compound, space group, case, functional, remark, CBM depth below vacuum [eV]
Cs2PaF7, C2/c, "(001) surface, 10.4 Å film", PBEsol, -, 3.6
ScSb3Se4Te2, Pm, "sheet, 2 layers", r2SCAN+D3(BJ), doubtful, 3.7
CdYCsBr6 (11-20) surface, P312, 14.3 Å slab, HSE06, -, 3.3
AlNaI4 (100) surface, I-4, 7.1 Å slab, HISS+SOC, -, 2.1